First-principles data

When Al-site Ge in wurtzite aluminium nitride (net spin 0 μB at charge +1 and 1 μB at charge 0) is calculated with DD-r²SCAN (remark: one charge is never the lowest (negative U); such values missed their lab check), the energy released on relaxing charge state +1 from the equilibrium geometry of charge state 0 to its own is 1.67 eV, the Huang–Rhys S of the final charge state +1 after a vertical transition at the geometry of charge state 0 is 33, the energy of the effective phonon mode at charge +1, 1D configuration coordinate for the +1/0 transition is 47 meV, the energy of the effective phonon mode at charge 0, 1D configuration coordinate for the +1/0 transition is 44 meV and the emission FWHM at 0 K for hole capture in charge state 0 is 0.69 eV.
When a N-on-Si antisite defect in β-trisilicon tetranitride (P6$_{3}$/m) (net spin 0 μB at charge -3 and 1 μB at charge -4, in a metastable form at charge -3) is calculated with HSE06 (remark: a lower electronic state was found; one charge is never the lowest (negative U); the same atoms are lower as another defect; an unsure charge correction; from an extrapolated curve; such values missed their lab check), the energy released on relaxing charge state -4 from the equilibrium geometry of charge state -3 to its own is 3.62 eV.
We ran r²SCAN on Si-site Tc in zinc-blende Si$_{0.5}$Ge$_{0.5}$ (an ordered alloy, net spin 2 μB at charge +1 and 1 μB at charge 0) (remark: one charge would lose its carrier to a band; such values missed their lab check) and found that its energy released on relaxing charge state +1 from the equilibrium geometry of charge state 0 to its own is 0.05 eV, its Huang–Rhys S of the final charge state +1 after a vertical transition at the geometry of charge state 0 is 2.3, its energy of the effective phonon mode at charge +1, 1D configuration coordinate for the +1/0 transition is 23 meV, its energy released on relaxing charge state 0 from the equilibrium geometry of charge state +1 to its own is 0.06 eV, its Huang–Rhys S of the final charge state 0 after a vertical transition at the geometry of charge state +1 is 2.3 and its energy of the effective phonon mode at charge 0, 1D configuration coordinate for the +1/0 transition is 25 meV.
When O-site S neighboring an O monovacancy in alpha-quartz silicon(IV) oxide (net spin 0 μB at charge 0 and 1 μB at charge -1) is calculated with r²SCAN (remark: the same atoms are lower as another defect; from an extrapolated curve; such values missed their lab check), the energy released on relaxing charge state -1 from the equilibrium geometry of charge state 0 to its own is 1.55 eV and the Huang–Rhys S of the final charge state -1 after a vertical transition at the geometry of charge state 0 is 49.
When an interstitial C atom in β-gallium sesquioxide (C2/m) (net spin 0 μB at charge +4 and 1 μB at charge +3) is calculated with HISS (remark: one charge is never the lowest (negative U); such values missed their lab check), the energy released on relaxing charge state +4 from the equilibrium geometry of charge state +3 to its own is 2.44 eV, the Huang–Rhys S of the final charge state +4 after a vertical transition at the geometry of charge state +3 is 53, the energy of the effective phonon mode at charge +4, 1D configuration coordinate for the +4/+3 transition is 43 meV and the energy of the effective phonon mode at charge +3, 1D configuration coordinate for the +4/+3 transition is 46 meV.
When an interstitial H atom in ferroelectric orthorhombic hafnium(IV) oxide (net spin 0 μB at charge +1 and 1 μB at charge 0) is calculated with HSE06 (remark: one charge is never the lowest (negative U); such values missed their lab check), the energy released on relaxing charge state +1 from the equilibrium geometry of charge state 0 to its own is 1.60 eV, the Huang–Rhys S of the final charge state +1 after a vertical transition at the geometry of charge state 0 is 37, the energy of the effective phonon mode at charge +1, 1D configuration coordinate for the +1/0 transition is 39 meV, the energy of the effective phonon mode at charge 0, 1D configuration coordinate for the +1/0 transition is 38 meV and the emission FWHM at 0 K for hole capture in charge state 0 is 0.69 eV.
When a Si interstitial in 4H-carborundum (net spin 1 μB at charge +3 and 0 μB at charge +2) is calculated with HSE06 (remark: one charge is never the lowest (negative U); such values missed their lab check), the energy released on relaxing charge state +3 from the equilibrium geometry of charge state +2 to its own is 0.37 eV, the Huang–Rhys S of the final charge state +3 after a vertical transition at the geometry of charge state +2 is 4.6, the energy of the effective phonon mode at charge +3, 1D configuration coordinate for the +3/+2 transition is 71 meV, the energy released on relaxing charge state +2 from the equilibrium geometry of charge state +3 to its own is 0.34 eV, the Huang–Rhys S of the final charge state +2 after a vertical transition at the geometry of charge state +3 is 4.3 and the energy of the effective phonon mode at charge +2, 1D configuration coordinate for the +3/+2 transition is 70 meV.
We ran HISS on a vacancy of Al in alpha-Al2O3 (R-3c) (net spin 3 μB at charge 0 and 2 μB at charge -1) (remark: the spin is unsure; such values missed their lab check) and found that its energy released on relaxing charge state 0 from the equilibrium geometry of charge state -1 to its own is 1.57 eV, its Huang–Rhys S of the final charge state 0 after a vertical transition at the geometry of charge state -1 is 22, its energy of the effective phonon mode at charge 0, 1D configuration coordinate for the 0/-1 transition is 64 meV, its energy released on relaxing charge state -1 from the equilibrium geometry of charge state 0 to its own is 1.51 eV, its Huang–Rhys S of the final charge state -1 after a vertical transition at the geometry of charge state 0 is 20 and its energy of the effective phonon mode at charge -1, 1D configuration coordinate for the 0/-1 transition is 66 meV.
We ran HSE06 on Sc at a substitutional site in diamond cubic elemental silicon (Fd-3m) (net spin 1 μB at charge 0 and 0 μB at charge -1) (remark: from an extrapolated curve; such values missed their lab check) and found that its energy released on relaxing charge state 0 from the equilibrium geometry of charge state -1 to its own is 0.25 eV and its Huang–Rhys S of the final charge state 0 after a vertical transition at the geometry of charge state -1 is 21.
When Rh at a substitutional site in germanium-I (net spin 1 μB at charge 0 and 0 μB at charge -1) is calculated with r²SCAN (remark: a lower electronic state was found; such values missed their lab check), the energy released on relaxing charge state 0 from the equilibrium geometry of charge state -1 to its own is 0.21 eV.
We ran HSE06 on Zr-site Si in m-zirconium(IV) oxide (net spin 1 μB at charge +1 and 0 μB at charge 0, in a metastable form at charge 0) (remark: it has rearranged away from the named sites; from an extrapolated curve; such values missed their lab check) and found that its energy released on relaxing charge state +1 from the equilibrium geometry of charge state 0 to its own is 1.30 eV and its Huang–Rhys S of the final charge state +1 after a vertical transition at the geometry of charge state 0 is 34.
We ran DD-r²SCAN on a Ga monovacancy in wurtzite gallium mononitride (P6$_{3}$mc) (net spin 1 μB at charge -2 and 0 μB at charge -3) (remark: such values missed their lab check) and found that its energy released on relaxing charge state -2 from the equilibrium geometry of charge state -3 to its own is 0.60 eV, its Huang–Rhys S of the final charge state -2 after a vertical transition at the geometry of charge state -3 is 14, its energy of the effective phonon mode at charge -2, 1D configuration coordinate for the -2/-3 transition is 38 meV, its energy released on relaxing charge state -3 from the equilibrium geometry of charge state -2 to its own is 0.67 eV, its Huang–Rhys S of the final charge state -3 after a vertical transition at the geometry of charge state -2 is 14 and its energy of the effective phonon mode at charge -3, 1D configuration coordinate for the -2/-3 transition is 42 meV.
We ran HSE06 on Ga-site Ru in 3C-gallium monophosphide (net spin 2 μB at charge -1 and 3 μB at charge -2) (remark: the spin is unsure; such values missed their lab check) and found that its energy released on relaxing charge state -1 from the equilibrium geometry of charge state -2 to its own is 0.18 eV, its Huang–Rhys S of the final charge state -1 after a vertical transition at the geometry of charge state -2 is 8.9, its energy of the effective phonon mode at charge -1, 1D configuration coordinate for the -1/-2 transition is 18 meV, its energy released on relaxing charge state -2 from the equilibrium geometry of charge state -1 to its own is 0.17 eV, its Huang–Rhys S of the final charge state -2 after a vertical transition at the geometry of charge state -1 is 8.7 and its energy of the effective phonon mode at charge -2, 1D configuration coordinate for the -1/-2 transition is 18 meV.
We ran HISS on an In monovacancy neighboring an O monovacancy in InGaZnO$_{4}$ (indium gallium zinc oxide) (P2/m) (with its cations ordered, on the In site with 6 O neighbours at a mean 2.19 Å and the O site with 3 In + 1 Zn neighbours at a mean 2.12 Å, net spin 2 μB at charge +1 and 1 μB at charge 0) (remark: one charge is never the lowest (negative U); such values missed their lab check) and found that its energy released on relaxing charge state +1 from the equilibrium geometry of charge state 0 to its own is 1.42 eV, its Huang–Rhys S of the final charge state +1 after a vertical transition at the geometry of charge state 0 is 48, its energy of the effective phonon mode at charge +1, 1D configuration coordinate for the +1/0 transition is 26 meV, its energy released on relaxing charge state 0 from the equilibrium geometry of charge state +1 to its own is 1.53 eV, its Huang–Rhys S of the final charge state 0 after a vertical transition at the geometry of charge state +1 is 45 and its energy of the effective phonon mode at charge 0, 1D configuration coordinate for the +1/0 transition is 31 meV.
We ran r²SCAN on a Si monovacancy in sinoite (disilicon dinitride oxide) (net spin 1 μB at charge -3 and 0 μB at charge -4) (remark: an unsure charge correction; such values missed their lab check) and found that its energy released on relaxing charge state -3 from the equilibrium geometry of charge state -4 to its own is 0.77 eV, its Huang–Rhys S of the final charge state -3 after a vertical transition at the geometry of charge state -4 is 14, its energy of the effective phonon mode at charge -3, 1D configuration coordinate for the -3/-4 transition is 44 meV, its energy released on relaxing charge state -4 from the equilibrium geometry of charge state -3 to its own is 0.87 eV, its Huang–Rhys S of the final charge state -4 after a vertical transition at the geometry of charge state -3 is 15 and its energy of the effective phonon mode at charge -4, 1D configuration coordinate for the -3/-4 transition is 47 meV.